Calculated properties

HSE predicts that triclinic C6H24Ba2N2NiO24 [P-1] has a calculated monolayer energy gap of 5.02 eV.
r²SCAN gives the (101) surface of BaLaMn2O6 [P4/mmm] (ending in half a plane of BaO over MnO2) a work function Φ of 3.5 eV.
r2SCAN+rVV10 predicts that the (001) surface plane of monoclinic Zn2Sn2Sb3As [C2] (outermost layer half a layer of Sb, subsurface Zn, from the bulk band edges) has an ionization potential (IP) of 4.5 eV.
r2SCAN with HSE06 band edges predicts that a sodium-on-praseodymium antisite defect in triclinic NaPr(SeO4)2 [P-1] (remark: further charges may be stable) has an unpaired electron count excluding 4f shells at charge -1 of 1 and an unpaired electron count excluding 4f shells at charge -2 of 0.00.
r2SCAN+U predicts that the (100) surface plane of orthorhombic LaMoO4 [Cmcm] (outermost layer half a layer of LaMoO4, subsurface LaMoO4, from the bulk band edges) has an ionization potential (IP) of 4.9 eV.
r2SCAN with HSE06 band edges predicts that a copper vacancy in monoclinic copper germanium sulfide (Wyckoff position 4a (0, 0.08, 0)) has a (-1/0) defect level above the top of the valence band of 0.06 eV and a (-1/0) defect level below the bottom of the conduction band of 1.14 eV.
r2SCAN with HSE06 band edges gives a nitrogen dopant on a selenium site in monoclinic Ag2Al2Se3S [C2] (Wyckoff position 4c at (0.25, 0.73, 0.72), growth conditions giving the defect its lowest formation energy) (remark: further charges may be stable) a formation energy for EF in the middle of the band gap of 2.13 eV.
r2SCAN+rVV10 gives the (010) surface plane of monoclinic NaErCl4 [P2/c] (outermost layer 2 Cl, subsurface Na) a displacement of surface chlorine atoms away from the middle of the slab of 0.03 angstrom.
r²SCAN predicts that the (001) surface plane of orthorhombic Ba2SrO3 [Immm] (outermost layer Ba, subsurface O) has an E_surf of 0.8 J/m^2.
r2SCAN with HSE06 band edges predicts that a carbon dopant on a phosphorus site in orthorhombic BeSnAsP [I2_12_12_1] (at the allowed chemical potentials that minimize its formation energy) has a formation energy E_f of the defect with charge 0 for a Fermi level at the top of the valence band of 2.84 eV and a formation energy E_f of the defect with charge -1 for a Fermi level at the top of the valence band of 2.87 eV.
r2SCAN+rVV10 with HSE06 band edges gives interstitial tellurium in rhombohedral KLaTe2 [R-3m] (at the allowed chemical potentials that minimize its formation energy) (remark: further charges may be stable) a formation energy for EF in the middle of the band gap of 1.49 eV.
r2SCAN with HSE06 band edges predicts that interstitial oxygen in monoclinic BaMoO3(SeO3) [P2_1/c] has a (+1/+2) defect level above the top of the valence band of 0.69 eV, a (+1/+2) defect level below the bottom of the conduction band of 3.73 eV, a (0/+1) defect level above the top of the valence band of 1.23 eV, a (0/+1) defect level below the bottom of the conduction band of 3.20 eV, a (-2/0) defect level above the top of the valence band of 2.47 eV and a (-2/0) defect level below the bottom of the conduction band of 1.95 eV.
r²SCAN gives the (001) surface plane of tetragonal YbPd2Si2 [I4/mmm] (outermost layer half a layer of Yb, subsurface Si) an average surface stress (fxx + fyy)/2 (positive in tension) of 0.4 N/m.
r²SCAN gives the (102) surface plane of orthorhombic Sc2NiCuGa4 [Amm2] (outermost layer half a layer of Sc, subsurface Sc and Ga and, on the other side, outermost layer half a layer of Sc, subsurface Ga) an avg. surface energy γs of 1.58 J/m^2 and a mean surface stress (fxx + fyy)/2 (tension positive) of 1.4 N/m.
r2SCAN with HSE06 band edges gives a fluorine dopant on an oxygen site in o-phosphorus pentoxide (site multiplicity 16, Wyckoff letter b, coordinates 0.08, 0.31, 0.02) a zero-phonon line for hole capture in charge state -1 of 4.22 eV, a relaxation energy E_rel (hole capture, initial charge -1) of 2.07 eV, a ⟨ħω⟩ (h⁺ capture, initial q = -1) of 70 meV, a lower-bound estimate of the Huang–Rhys parameter S for hole trapping in charge state -1 of 29.7, a classical activation barrier to radiationless hole capture at a centre of charge -1 of 0.56 eV and a free-to-bound emission peak (radiative hole capture, initial q = -1) of 2.15 eV.
r²SCAN gives a neutral sulfur vacancy in cubic YPd3S4 [Pm-3n] (in the sulfur-rich limit) a defect formation enthalpy ΔHf of 2.2 eV.